Computed values

When tetragonal LiMnZn6 in P4/mmm is calculated with r2SCAN, the K_0 is 79 GPa.

We ran r2SCAN on Be15RuO16 in Cm and found that its K_0 is 213 GPa.